Simulation summary

| Formula | Symmetry | Theory | Result |
|---|---|---|---|
| IrRh2Fe | I4/mmm, tetragonal | DFT-r2SCAN | plasma frequency 2.83 eV; rms Fermi velocity ⟨v_F²⟩^(1/2) 2.79 ×10⁵ m/s; product of electrical resistivity ρ and carrier mean free path λ 18.7 ×10⁻¹⁶ Ω m²; smallest principal plasma frequency 2.74 eV; largest intraband plasma frequency 2.99 eV; product of resistivity and electron mean free path along the most favourable axis 16.1 ×10⁻¹⁶ Ω m² |
| PtV6Sb | Pm-3, cubic | DFT-r2SCAN | plasma frequency 1.29 eV; rms Fermi velocity ⟨v_F²⟩^(1/2) 0.98 ×10⁵ m/s; product of electrical resistivity ρ and carrier mean free path λ 31.9 ×10⁻¹⁶ Ω m² |
| La2Rh3GaSi4 | P-4m2 | DFT-r2SCAN | plasma frequency 4.20 eV; rms Fermi velocity ⟨v_F²⟩^(1/2) 4.88 ×10⁵ m/s; product of electrical resistivity ρ and carrier mean free path λ 14.2 ×10⁻¹⁶ Ω m²; smallest principal plasma frequency 2.52 eV; largest intraband plasma frequency 4.83 eV; product of resistivity and electron mean free path along the most favourable axis 11.2 ×10⁻¹⁶ Ω m² |
| Sr2Ga3Al5 | Ibam | DFT-r2SCAN | plasma frequency 3.62 eV; rms Fermi velocity ⟨v_F²⟩^(1/2) 7.01 ×10⁵ m/s; product of electrical resistivity ρ and carrier mean free path λ 28.0 ×10⁻¹⁶ Ω m²; smallest principal plasma frequency 2.22 eV; largest intraband plasma frequency 4.32 eV; product of resistivity and electron mean free path along the most favourable axis 20.5 ×10⁻¹⁶ Ω m² |
| YHfAs2 | R-3m | DFT-r2SCAN | plasma frequency 4.90 eV; rms Fermi velocity ⟨v_F²⟩^(1/2) 7.25 ×10⁵ m/s; product of electrical resistivity ρ and carrier mean free path λ 15.6 ×10⁻¹⁶ Ω m²; smallest principal plasma frequency 4.77 eV; largest intraband plasma frequency 4.96 eV; product of resistivity and electron mean free path along the most favourable axis 15.3 ×10⁻¹⁶ Ω m² |
| AgCu3 | Imma, orthorhombic | DFT-r2SCAN | plasma frequency 8.63 eV; rms Fermi velocity ⟨v_F²⟩^(1/2) 11.5 ×10⁵ m/s; product of electrical resistivity ρ and carrier mean free path λ 7.73 ×10⁻¹⁶ Ω m²; smallest principal plasma frequency 8.60 eV; largest intraband plasma frequency 8.66 eV; product of resistivity and electron mean free path along the most favourable axis 7.67 ×10⁻¹⁶ Ω m² |
| CuCoTi2 | P4/mmm, tetragonal | DFT-r2SCAN | plasma frequency 4.04 eV; rms Fermi velocity ⟨v_F²⟩^(1/2) 4.26 ×10⁵ m/s; product of electrical resistivity ρ and carrier mean free path λ 13.4 ×10⁻¹⁶ Ω m²; smallest principal plasma frequency 3.86 eV; largest intraband plasma frequency 4.37 eV; product of resistivity and electron mean free path along the most favourable axis 11.1 ×10⁻¹⁶ Ω m² |
| ZnAuZr4C2 | P-6m2, hexagonal | DFT-r2SCAN | plasma frequency 3.15 eV; rms Fermi velocity ⟨v_F²⟩^(1/2) 3.19 ×10⁵ m/s; product of electrical resistivity ρ and carrier mean free path λ 18.5 ×10⁻¹⁶ Ω m²; smallest principal plasma frequency 1.92 eV; largest intraband plasma frequency 3.61 eV; product of resistivity and electron mean free path along the most favourable axis 14.2 ×10⁻¹⁶ Ω m² |
| Al12Pt7Sc2 | P-6, hexagonal | DFT-r2SCAN | plasma frequency 3.45 eV; rms Fermi velocity ⟨v_F²⟩^(1/2) 4.79 ×10⁵ m/s; product of electrical resistivity ρ and carrier mean free path λ 20.8 ×10⁻¹⁶ Ω m²; smallest principal plasma frequency 2.68 eV; largest intraband plasma frequency 4.61 eV; product of resistivity and electron mean free path along the most favourable axis 12.5 ×10⁻¹⁶ Ω m² |
| Al9Mn3Ge | P6_3/mmc, hexagonal | DFT-r2SCAN | plasma frequency 2.28 eV; rms Fermi velocity ⟨v_F²⟩^(1/2) 2.39 ×10⁵ m/s; product of electrical resistivity ρ and carrier mean free path λ 25.0 ×10⁻¹⁶ Ω m²; smallest principal plasma frequency 2.18 eV; largest intraband plasma frequency 2.33 eV; product of resistivity and electron mean free path along the most favourable axis 24.5 ×10⁻¹⁶ Ω m² |
| ZnPdZr2 | I4/mmm, tetragonal | DFT-r2SCAN | plasma frequency 5.89 eV; rms Fermi velocity ⟨v_F²⟩^(1/2) 4.85 ×10⁵ m/s; product of electrical resistivity ρ and carrier mean free path λ 7.45 ×10⁻¹⁶ Ω m²; smallest principal plasma frequency 5.54 eV; largest intraband plasma frequency 6.06 eV; product of resistivity and electron mean free path along the most favourable axis 6.77 ×10⁻¹⁶ Ω m² |
| AlPu3 | Pm-3m, cubic | DFT-r2SCAN | plasma frequency 3.13 eV; rms Fermi velocity ⟨v_F²⟩^(1/2) 3.86 ×10⁵ m/s; product of electrical resistivity ρ and carrier mean free path λ 21.1 ×10⁻¹⁶ Ω m²; spin polarization of the current -34 % |
| TaCoIr | P63/mmc | DFT-r2SCAN | plasma frequency 3.25 eV; rms Fermi velocity ⟨v_F²⟩^(1/2) 3.12 ×10⁵ m/s; product of electrical resistivity ρ and carrier mean free path λ 17.6 ×10⁻¹⁶ Ω m²; smallest principal plasma frequency 2.73 eV; largest intraband plasma frequency 4.10 eV; product of resistivity and electron mean free path along the most favourable axis 11.4 ×10⁻¹⁶ Ω m² |
| Mn3CuLa4O12 | P-1, triclinic | r²SCAN+U | plasma frequency 1.04 eV; rms Fermi velocity ⟨v_F²⟩^(1/2) 2.61 ×10⁵ m/s; product of electrical resistivity ρ and carrier mean free path λ 127 ×10⁻¹⁶ Ω m²; smallest principal plasma frequency 0.55 eV; largest intraband plasma frequency 1.42 eV; product of resistivity and electron mean free path along the most favourable axis 74.4 ×10⁻¹⁶ Ω m² |
| ThCr2Si2-type Co2SmP2 | - | DFT-r2SCAN | plasma frequency 3.45 eV; rms Fermi velocity ⟨v_F²⟩^(1/2) 4.04 ×10⁵ m/s; product of electrical resistivity ρ and carrier mean free path λ 17.7 ×10⁻¹⁶ Ω m²; smallest principal plasma frequency 3.26 eV; largest intraband plasma frequency 3.80 eV; product of resistivity and electron mean free path along the most favourable axis 15.9 ×10⁻¹⁶ Ω m² |
| ScPdBaSe3 | Pnma, orthorhombic | r²SCAN+rVV10 | plasma frequency 1.51 eV; rms Fermi velocity ⟨v_F²⟩^(1/2) 2.80 ×10⁵ m/s; product of electrical resistivity ρ and carrier mean free path λ 63.0 ×10⁻¹⁶ Ω m²; smallest principal plasma frequency 0.36 eV; largest intraband plasma frequency 2.54 eV; product of resistivity and electron mean free path along the most favourable axis 22.7 ×10⁻¹⁶ Ω m² |